Calculated properties

Crystal & Symmetry & Functional & Result \\
\hline
C14H8N6O4Pb & P21212 & r2SCAN+rVV10 & C44 2.1 GPa; C55 5.8 GPa; C66 31.7 GPa \\
SrGe$_{2}$B$_{2}$O$_{8}$ & Pnma & r2SCAN meta-GGA & first-order pressure coefficient of the electronic gap 30.1 meV/GPa; calculated V(dE_g/dV) -2.75 eV; calculated direct band gap deformation potential ∂E$_{g}$,dir/∂ln V -2.75 eV; B 91.3 GPa \\
KCu2ICl2 & P21/m & r2SCAN+rVV10 shifted to the HSE06 gap & photon energy hν at the 1 per micron onset of direct absorption 3.80 eV; calculated onset energy in excess of the band gap E$_{g}$ 0.28 eV; photon energy hν at the 10 per micron onset of direct absorption 4.33 eV; absorption coefficient at 589 nm from direct transitions 0.00 per μm; photovoltaic efficiency limit of a 0.5 μm film from direct optical transitions 0.5 % \\
LiNbO3-type NiTiO$_{3}$ & - & r2SCAN+U & average Bader volume per Ni atom 8.8 Å³; average Bader volume per Ti atom 7.0 Å³; average Bader volume per O atom 11.6 Å³ \\
LaMn6Ge6 & Immm & r2SCAN meta-GGA & D(E$_{F}$) 0.35 per eV per atom \\
ZrPd$_{4}$Zn$_{2}$In & P4/mmm & r2SCAN meta-GGA & E$_{form}$ -0.6 eV/atom \\
CrPaS4 & C2/c & r2SCAN meta-GGA & mean atomic volume 23 Å³/atom \\
TaPd$_{2}$Pt & I4/mmm & r2SCAN meta-GGA & mean atomic volume 15 Å³/atom \\
Zr$_{3}$Co$_{8}$Cu & R3m & r2SCAN meta-GGA & shortest Co–Co distance 2.40 Å; NN Zr–Co separation 2.70 Å; NN Co–Cu separation 2.71 Å \\
Ba2MnSnTe5 & Cmc21 & HSE06 hybrid DFT & calculated minimum direct band gap 0.38 eV \\
Ba$_{5}$H$_{4}$S$_{2}$ & R$\bar{3}$m & r2SCAN+rVV10 & plasma frequency 1.22 eV; Fermi velocity v$_{F}$ (rms) 2.02 ×10⁵ m/s; bulk resistivity × electron mean free path 85.4 ×10⁻¹⁶ Ω m²; ħω_p,min 0.46 eV; largest intraband plasma frequency 1.46 eV; electrical resistivity times electron mean free path (ρ·λ) for transport along the best axis 63.1 ×10⁻¹⁶ Ω m² \\
Ca$_{2}$Bi$_{10}$O$_{17}$ & Cm & r2SCAN+rVV10 & calculated minimum direct band gap 2.25 eV; calculated band gap with SOC 2.10 eV \\
K$_{2}$NaTlAs$_{2}$ & Ibam & r2SCAN+rVV10 shifted to the HSE06 gap & real part of the refractive index for E ∥ a at 589 nm 2.98; refractive index along the b axis at 589 nm 3.33; refractive index along the c axis at 589 nm 4.14 \\
Sr$_{2}$RhZn$_{2}$ & C2/m & r2SCAN meta-GGA & C11 49.7 GPa; C12 24.5 GPa; C13 24.2 GPa; C22 63.7 GPa; C23 38.4 GPa; C33 73.5 GPa \\
AgFeOSe & P4/nmm & r2SCAN meta-GGA & convex hull distance ΔE$_{hull}$ 63 meV atom⁻¹; atomisation energy per atom 4.01 eV/atom; density ρ 6.31 g/cc \\
C5H5NO5S & P212121 & r2SCAN+rVV10 & EFG tensor eigenvalue V$_{zz}$ for N 8.45 ×10²¹ V/m²; EFG asymmetry parameter η at the N site 0.96; size of the N NMR quadrupolar coupling C$_{Q}$ 4.17 MHz; maximum nitrogen nuclear quadrupole resonance (NQR) frequency 4.13 MHz; EFG tensor eigenvalue V$_{zz}$ for S 6.47 ×10²¹ V/m²; EFG asymmetry parameter η at the S site 0.73 \\